First-principles data

With TPSSh, we obtain for Sr8BiSb2AsBr4 [Pm] (remark: doubtful: it includes the strain energy of another functional's geometry) a mixing energy relative to Sr4SbAsBr2 and Sr4BiSbBr2 in the P21/m structure of 3.593 meV/atom.